Computed values

Within r2SCAN+rVV10, the band of the O-H stretch of weakly hydrogen-bonded OH bonded to Si (the highest in wavenumber of 3 such; one mode per cell) at the reacting site after the step O-H* + HfCp2Cl2 → O-Hf(C5H5)2Cl* + HCl on α-cristobalite SiO2(101) with 4.9 single silanols per nm² (1.6 nm² cell) (remark: such values missed their lab check in r2SCAN+rVV10; the product may have lower forms) is found to have a harmonic wavenumber of 3800 cm^-1 and a ν̃_harm with H replaced by ²H of 2767 cm^-1.